RPBE run on CsCl-type NiAl Σ3 (112)[1-10] symmetric tilt boundary with interstitial F, boundary loaded with 1.24 solute atoms per nm² (remark: not checked against measurements) finished: segregation energy from the same sort of site in bulk NiAl (negative if bound) (most stable site) = -0.81 eV